Compound & Space group & Functional & Longitudinal elastic wave velocity of the polycrystalline aggregate [km/s] & Transverse elastic wave velocity v$_t$ of the polycrystalline material [km/s] & Debye temperature θ$_D$ calculated from elastic constants [K] \\
\hline
RaThO$_3$ & P4/mbm & r2SCAN, from the elastic constants & 4.59 & 2.51 & 311 \\
Cs$_2$NiSb$_2$ & Cmcm & r2SCAN+rVV10, from the elastic constants & 2.48 & 1.36 & 135 \\
cubic CsSnBr3 & Pm-3m & r2SCAN+rVV10, from the elastic constants & 2.99 & 1.59 & 149 \\
LiLuMgN$_2$ & P3m1 & r2SCAN, from the elastic constants & 6.51 & 4.05 & 587 \\
Cs$_4$CdP$_2$ & R$\bar{3}$m & r2SCAN+rVV10, from the elastic constants & 2.44 & 1.24 & 115 \\
Li2HgPb & Fm-3m & r2SCAN+rVV10, from the elastic constants & 2.62 & 1.35 & 160 \\
RaBaNi$_2$O$_6$ & P$\bar{6}$m2 & r2SCAN+U, from the elastic constants & 4.44 & 2.12 & 272 \\